Simulation summary

- bare Co(0001) surface versus a methylated amorphous SiO2 surface used to model SiOCH, with 2.8 Si-CH3 and 1.4 OH per nm², initial uptake of bis(ethylcyclopentadienyl)ruthenium after the inhibitor butanal (100 Pa; a layer with a one-molecule gap in each cell wherever it stays), 10 Pa precursor partial pressure: transition-state theory on optB88-vdW//r²SCAN+rVV10 (no better than guessing on published processes) (remark: r2SCAN+rVV10 missed its lab check on sticking probabilities; first steps on ideal surfaces, not a film's selectivity; one patch of a glass that a learned potential made; the slab may have a lower form; this approach missed its lab check on selectivity; uptake on Co(0001) is rough; uptake on SiOCH may be too high) log10 of the uptake selectivity for Co(0001) over SiOCH (ratio of rates) at 250 °C 0.8, log10 of the uptake selectivity for Co(0001) over SiOCH (ratio of rates) at 350 °C -0.1